Simulation summary

We ran HSE06 (partly with r2SCAN force constants) + T-matrix and Boltzmann transport on O incorporated on the As sublattice (O$_{As}$) in c-boron arsenide (q = +1, O relaxed off-site, no electron–phonon scattering, defect density 1e20 cm⁻³) (remark: the same calculation in r2SCAN missed its lab check on dopants that give free carriers; from a small supercell, whose images affect the defect strongly) and found that its mean phonon-defect scattering rate from the force-constant change alone (1.5 THz) is 1.3 ns⁻¹, its mean phonon-defect scattering rate from the force-constant change alone (2 THz) is 5.3 ns⁻¹, its mean phonon-defect scattering rate from the force-constant change alone (3 THz) is 140 ns⁻¹, its mean phonon-defect scattering rate from the force-constant change alone (4 THz) is 120 ns⁻¹, its mean phonon-defect scattering rate from the force-constant change alone (6 THz) is 85 ns⁻¹ and its mean phonon-defect scattering rate from the force-constant change alone (8 THz) is 88 ns⁻¹.